First-principles data

Crystal; Space group; Method; max. polar LO freq. [1/cm]
Ca2Pd3O8; No. 12; r2SCAN; 666